Calculated properties

Crystal, Symmetry, System, Functional, Computed electronic band gap [eV]
trigonal PtSnS3Te, P3m1, +0.8% uniaxial strain along [11-20], TPSS, 0.00
hexagonal GaRu3Ge2, P6/mmm, P6/mmm order with 60% unlike pairs, LDA, 0.00